Computed values

With HSE06, we obtain for a Si dangling bond (backed by three O) with added NH2 near the interface of SiO2 on Si(001) (3.1 Å into the amorphous SiO2 from interface 1) (remark: one site in one model; the site was built around H, so may be tight; a lower structure may be missing; not checked against measurements) a binding energy (positive if bound) relative to a free NH2 radical (charge 0 before and after) of 5.27 eV, a binding energy (positive if bound) relative to a free NH2 radical (Fermi level at the VBM of Si) of 5.01 eV, a binding energy (positive if bound) relative to a free NH2 radical (Fermi level at mid-gap of Si) of 5.27 eV and a binding energy (positive if bound) relative to a free NH2 radical (Fermi level at the CBM of Si) of 5.27 eV.